DFT results

| formula | system | functional | result |
|---|---|---|---|
| 3-atom cobalt nucleus on the clean monoclinic HfO2(-111) surface | minimum-energy surface-parallel geometry | r²SCAN+rVV10 | shortest Co-Co internuclear distance in the cluster 2.27 Å; shortest adsorbate–O(surface) distance 1.98 Å; cluster charge by Bader (QTAIM) partitioning 0.39 e; net spin magnetisation of the cluster by Hirshfeld partitioning 5.4 μ_B; cluster–substrate binding energy excluding the relaxation of the detached cluster (positive = bound) 4.62 eV |
| cluster of 6 Co atoms on Co(0001) | most stable 3D or vertical isomer | RPBE | shortest Co-Co internuclear distance in the cluster 2.23 Å; shortest adsorbate–Co(surface) distance 2.34 Å; cluster charge by Bader (QTAIM) partitioning 0.18 e; net spin magnetisation of the cluster by Hirshfeld partitioning 11.9 μ_B; cluster–substrate binding energy excluding the relaxation of the detached cluster (positive = bound) 9.73 eV |